First-principles data

Mn replacing Si at the coincidence heterointerface of CoSi(001) in the B20 structure and the Ti-terminated (111) face of TiN, substituting for Si 1.0 Å from the interface plane, one solute atom per 1.15 nm², matched at 6:15 surface cells, rotated by 0°, TiN strained by 1.5% and -2.4% | r²SCAN (remark: not checked against measurements; an idealized interface, with no sites tried inside the TiN; r2SCAN probably overstates its magnetism; the host has moments that may be an artifact; the interface was relaxed in a higher electronic state) | ΔE_seg from a substitutional site in bulk CoSi (negative = attractive): -0.21 eV
substitutional S_Co at the coincidence boundary between B20 CoSi (001) and bcc Ta (110), solute replacing Co at its most open site, area per solute 1.15 nm², 6:15 surface unit-cell matching, misorientation 1°, Ta ε = 2.7% / -3.2% | r²SCAN (remark: not checked against measurements; an idealized interface, with no sites tried inside the Ta; r2SCAN probably overstates its magnetism; a lower, rearranged form isn't counted; the host has moments that may be an artifact; the interface was relaxed in a higher electronic state; the solute relaxes over 1 Å off that site) | ΔE_seg from a substitutional site in bulk CoSi (negative = attractive): -3.68 eV